Simulation summary

Compound, Space group, Case, Functional, Remark, Highest optical phonon frequency at Γ [1/cm]
PtSrO₃, Cmcm, -, r²SCAN, without LO-TO splitting, 635
CdZnGe2Bi4, I-4, -4.5% biaxial strain in the (001) plane, r²SCAN, without LO-TO splitting, 193
PdRhLa₂, Amm2, -, GGA-PBEsol, doubtful: two programs disagree under PBEsol; without LO-TO splitting, 134
InLiRbCsH₆, P3m1, "+1.6% (0001) biaxial strain, out-of-plane dimension fixed", GGA-PBEsol, without LO-TO splitting, 1319
MoInO₄F, C2/m, +1.5% uniaxial deformation along [001], r²SCAN, without LO-TO splitting, 993
Ir₂Te, P6₃/mmc, -, MACE-MPA-0 (machine-learned potential), doubtful: it relaxed to a cell whose proportions differ from the given one's by over 8%; without LO-TO splitting, 131
Ga₅InSb₆, R3, -, r²SCAN, without LO-TO splitting, 221
ordered In₀.₂Al₀.₈Sb₀.₆As₀.₄, I-4m2, -, GGA-PBEsol, without LO-TO splitting, 344
MgCd2Zn3S6, P3m1, -, PET-MAD-S 1.6 (machine-learned potential), without LO-TO splitting, 398
YLa₂Mg, P4mm, -, SevenNet-l3i5 (machine-learned potential), without LO-TO splitting, 185
CuAuK₂Se₂, C2/m, -, r2SCAN+D3(BJ)-ATM, without LO-TO splitting, 315
Ti4GaPb, P-6m2, -, GGA-PBEsol, without LO-TO splitting, 303
Cs3KAg2P2, Pm, -, GGA-PBEsol, without LO-TO splitting, 293
α-AuTi, -, -, r²SCAN, without LO-TO splitting, 287
Zn₂HgTe₃, Imm2, -, HSE, without LO-TO splitting, 177
CaBa3, Fm-3m, -, PET-OMAD-S (machine-learned potential), without LO-TO splitting, 111
Nb3Ru, Fm-3m, at 10 GPa, AM05, without LO-TO splitting, 255
Na₄OBrI, I4mm, -, GGA-PBEsol, without LO-TO splitting, 367
ordered Zn₀.₄Cd₀.₆S₀.₂Se₀.₈, Imm2, -, r²SCAN, without LO-TO splitting, 285
TiAl₃ (titanium trialuminide), Pm-3m, at the lattice parameters of TiRu₃, HISS+SOC, without LO-TO splitting, 439
hcp indium, -, "input structure: Cmcm, No. 63", GGA-PBEsol, without LO-TO splitting, 122
Ga₃PSb₂, P3m1, shear strain of +3% between the [0001] and [11-20] directions, PET-OMat-S (machine-learned potential), without LO-TO splitting, 325
BiLu₂PO₈, C2, -, r²SCAN, without LO-TO splitting, 986
WVNbTi, F-43m, -0.75% equibiaxial strain in (001), PET-OMAD-S (machine-learned potential), without LO-TO splitting, 266
MgBa₂P₂, Cmc2₁, -, GGA-PBEsol, without LO-TO splitting, 290
NbCo2Cu, Fm-3m, "+1.5% biaxial strain in the (001) plane, other dimensions held", GGA-PBEsol, without LO-TO splitting, 237
SnCu₂Cl₆, R3, "+3% (0001) biaxial strain, out-of-plane dimension fixed", HSE06+D3(BJ), without LO-TO splitting, 298
VS (vanadium monosulfide), Pnma, "+1% (001) biaxial strain, out-of-plane dimension fixed", CHGNet 0.3.0 (machine-learned potential), without LO-TO splitting, 355
Nb₂V, P-3m1, -, PET-OMat-S (machine-learned potential), without LO-TO splitting, 177
Pd₂Ta, Immm, -1.5% uniaxial deformation along [001], PET-OMat-S (machine-learned potential), without LO-TO splitting, 204
Y₄S, R-3m, -, r²SCAN, without LO-TO splitting, 296
AlTiSe, P4/nmm, at the lattice parameters of ZrAlSe, GGA-PBEsol, without LO-TO splitting, 384